CaFe2O4-type SrY2O4 by r2SCAN+D3(BJ)-ATM → ⟨ε_∞⟩ 3.855, long-wavelength refractive index n_∞ averaged over polarisation directions 1.963
rhombohedral Mg3Zn4Se7 [#160] by GGA-PBEsol → computed direct band gap 1.456 eV
tetragonal ZrAuCu [#107] by HSE06 → computed VBM–CBM gap 0.00 eV
Ba4N2HBr [R-3m], -0.75% biaxial strain in the (0001) plane by GGA-PBEsol (remark: without LO-TO splitting) → top zone-centre optical mode 725 cm⁻¹
hexagonal HfCuGe [#187] by r²SCAN → density 11.00 g cm⁻³, average nearest-neighbor distance ⟨d_NN⟩ 2.531 Å, cell parameter a 4.086 Å, lattice parameter c 3.286 Å, mean distance between the germanium site and the 3 closest atoms 2.359 Å
tetragonal Sc2ZrIn [#123] by revTPSS (remark: doubtful: it includes the strain energy of another functional's geometry) → formation energy -0.28 eV/atom
YbNi4Zn [F-43m] by GGA-PBEsol → Poisson's ratio (Voigt–Reuss–Hill average) 0.309, longitudinal wave speed c_L in a polycrystal 4.875 km/s, transverse elastic wave velocity in the polycrystal 2.561 km/s, θ_D from elastic constants 363.2 K
monoclinic Ca2AuGa3 [#8] by r2SCAN+SOC → atomic volume 21.0 Å³ per atom
orthorhombic Na4Au2PBi [#38] by HSE06 → formation energy -0.45 eV/atom
tetragonal La2TiNbGe2 [#115], -1% (001) biaxial strain by r²SCAN → out-of-plane strain normal to (001) 0.943 %
orthorhombic YRuO3 [#62], +1.6% (010) biaxial strain by GGA-PBEsol → atomic volume 11.3 Å³ per atom
ScNbO4 [I41/a] by HLE17 → conduction-band effective mass 2.13 m0
tetragonal In2SeCl4 [#139] by LDA → atomic volume 26.9 Å³ per atom
In2AlGaS4 [C2] by r²SCAN → atomic volume 24.7 Å³ per atom
BaIr [P63/mmc] by LAK → density of states N(E) averaged over approximately E_F ± 0.2 eV 0.449 states/eV per atom, ⟨v_F⟩ 6.759 10⁵ m/s
tetragonal CsK2OCl [#127], fixed RbK2OCl cell by GGA-PBEsol → average nearest-neighbor distance ⟨d_NN⟩ 2.761 Å, mean distance between the cesium site and the 2 closest atoms 2.751 Å
hexagonal W3Ta2C5 [#187] by optB86b-vdW → formation energy -0.26 eV/atom
ZrIn2Ga [I4/mmm] by r2SCAN+D3(BJ)-ATM → atomic volume 20.4 Å³ per atom
monoclinic Ge5Sn [#4] by GGA-PBEsol → formation energy 0.12 eV/atom
orthorhombic CoB [#62], -3% (010) biaxial strain by BLYP → density of states N(E) averaged over approximately E_F ± 0.2 eV 0.214 states/eV per atom, strain energy 20.47 meV/atom, average of the two in-plane principal stresses (tension taken as positive) -14.04 GPa
rhombohedral Sr2Pd3In [#166] by r²SCAN → atomic volume 21.9 Å³ per atom
hexagonal Ti3Cu4Si2 [#189] by optB88-vdW → atomic volume 13.8 Å³ per atom
monoclinic Ce3Tl3Se2STe3 [#8] by HSE06 (remark: doubtful) → conduction-band effective mass 1.03 m0
tetragonal LaRu2Si2N [#139] by r2SCAN-L → computed VBM–CBM gap 0.00 eV
hexagonal Sc3N [#193] by GGA-PBEsol → ρ_ab (phonon-limited, 300 K) 59.38 μΩ-cm, 300 K lattice-scattering resistivity along c 30.80 μΩ-cm, total EPC strength λ 0.372, electron mean free path λ (300 K) 2.850 nm
monoclinic La2CoRh2Ni [#12], uniaxial strain ∥ [010]: +0.8% by LDA → computed VBM–CBM gap 0.00 eV
orthorhombic Al2InGaNSb3 [#38] by r2SCAN+SOC → computed VBM–CBM gap 0.26 eV
orthorhombic TaNi2B4 [#71] by GGA-PBEsol → B_0 290 GPa
TaCo2P2 [P-3m1] by r²SCAN → ρ_ab (phonon-limited, 300 K) 23.43 μΩ-cm, 300 K lattice-scattering resistivity along c 16.70 μΩ-cm, total EPC strength λ 0.331, electron mean free path λ (300 K) 6.668 nm
PtPdNi2Si2 [P4mm] by PET-OMat-S (machine-learned potential) → formation energy -0.66 eV/atom
Y2TeSe3 [P-4m2] by SevenNet-0 (machine-learned potential) → atomic volume 25.0 Å³ per atom
tetragonal LaZr2NbO8 [#82] by GGA-PBEsol → wavenumber of the lowest-lying optical phonon at the Brillouin zone centre (negative if imaginary) 77.91 cm⁻¹, ⟨ε_∞⟩ 5.395, long-wavelength refractive index n_∞ averaged over polarisation directions 2.323, linear birefringence (e-ray index minus o-ray index) -0.020